Computed values

Calculations on SiGe (11-20) (#156) (H-terminated 7.9 Å slab) with DFT-r2SCAN yield a CBM depth below vacuum of 3.24 eV.
Calculations on Ti2Zn3Rh3 (#69) with PET-OMAD-S (machine-learned potential) (remark: doubtful: the cell and its end members may not have kept one structure) yield an alloy formation enthalpy from the Pm-3m parent compounds TiRh3 and TiZn3 of -109.1 meV atom⁻¹.
With MACE-MPA-0+D3(BJ) (machine-learned potential), we obtain for a two-dimensional structure of Bi2Sb2Se3Te3 (#8) (1 monolayer) a ΔE_f of -0.18 eV/atom.
Calculations on rutile GeO2 (001) (#136) (4.4 Å slab) with MS2 yield a VBM depth below vacuum of 7.26 eV.
Calculations on ZrTiN2 (11-20) (#187) (4.6 Å slab) with DFT-PBEsol yield an electron work function of 3.53 eV.
With DFT-PBE, we obtain for a neutral Hf monovacancy (site 2 of 3) in Hf2CN (#12) (24-atom supercell) an electronic DOS in a window of about ±0.4 eV centered on the Fermi energy of 0.299 states/eV per atom.
With DFT-PBE, we obtain for Pd substituting for Rh in delafossite CuRhO2 (#166) (x_Pd = 25%) (remark: doubtful: the moment doesn't fit the electron count, so bands are partly filled on this k-mesh) a net spin magnetic moment per cell of 0.563 μB and a maximum site-projected spin moment of 0.300 μB.
Calculations on MgCdZn2O4 (Amm2) with MACE-MPA-0 (machine-learned potential) yield a B_0 of 96 GPa.
With DFT-PBEsol, we obtain for Ga substituting for Co (next to 6 Co, 3 Fe and 3 Ni) in FeCo4Ni3 (#156) (x_Ga = 25%) an electronic DOS in a window of about ±0.4 eV centered on the Fermi energy of 1.131 states/eV per atom, a spin polarisation of the electronic states near the Fermi level of -48.67 %, a net spin magnetic moment per cell of 8.45 μB and a maximum site-projected spin moment of 1.961 μB.
With PET-MAD-S 1.6 (machine-learned potential), we obtain for Ti4NbN5 (#87) a volume per atom of 9.8 Å^3/atom.
With MACE-MPA-0 (machine-learned potential), we obtain for TiGe2O6 (#21) a volume per atom of 18.0 Å^3/atom.
Calculations on Na2Li2AgCl3Br2 (#44) with PET-MAD-S 1.6 (machine-learned potential) yield a ΔE_f of -1.70 eV/atom.